Simulation summary

Within r2SCAN meta-GGA, Te substituting for Sb (site 1 of 4) in Al6NAsSb4 (space group C2) (6.25% Te) is found to have a lattice parameter a of 5.781 Å, a lattice constant b of 17.19 Å, a c of 5.801 Å, a mean dopant–neighbour distance over the 4 closest atoms of 2.682 Å and a relative change in volume per atom of 0.234 %.
Within r2SCAN meta-GGA, Ta_Pt (site 3 of 3) in Pt3Al (space group P4/mbm) (1 of 24 replaced) is found to have a lattice parameter a of 5.459 Å, a c of 7.994 Å and a relative change in volume per atom of 0.969 %.
Within r2SCAN meta-GGA, Ti2CGe MAX phase is found to have a lattice parameter a of 3.089 Å and a c of 12.90 Å. In the lab, Ti2CGe (P63/mmc) shows a = 3.078, c = 12.934 Å (298 K).
Cs2RuF2I2Br2 (space group Fmmm) was studied in HSE06 hybrid DFT, where its largest atomic spin magnetic moment equals 1.725 μB.
Ca2Ta25C27 (space group I4/mmm) (intermediate pair) was studied in CHGNet 0.3.0 (machine-learned potential), where its E(pair) − E(isolated defects) equals 0.436 eV.
Within MACE-MPA-0 (machine-learned potential), Si_Ge^0 in GeSi7 (space group Pmn21) (32-atom cell, Si-rich growth conditions) is found to have an energy of formation of 0.0 eV.
Within PET-MAD-S 1.6+D3(BJ) (machine-learned potential), ZrSn3S8 (space group P3m1) is found to have an elastic constant C44 of 8.57 GPa and a VRH Poisson's ratio of 0.261.
The (1 0 0) surface plane of In2AlAs2Sb (space group I-4m2) (4.3 Å slab) was studied in r2SCAN+SOC (remark: doubtful: it includes the strain energy of another functional's geometry), where its surface energy equals 0.5 J/m².
P substituting for Se (site 1 of 6) in CdZn5Se6 (space group Cm) (1 in 18) was studied in PET-MAD-S 1.6 (machine-learned potential), where its energy of substitution equals 1.6 eV.
Bi4SeS2Te3 (space group Pm) was studied in rev-vdW-DF2, where its alloy formation enthalpy from the R3m parent compounds Bi4Se3Te3 and Bi4S3Te3 equals 0.713 meV/atom.
Within AM05, the (11-20) surface plane of MgLaAu2Zn2 (space group P-3m1) (4.5 Å slab) is found to have a calculated electronic band gap of 0.0 eV.
Within HSEsol, the (1 0 0) surface plane of SrMg2AuGa (space group I4mm) (8.9 Å slab) (remark: doubtful: it includes the strain energy of another functional's geometry) is found to have a surface energy of 0.9 J/m².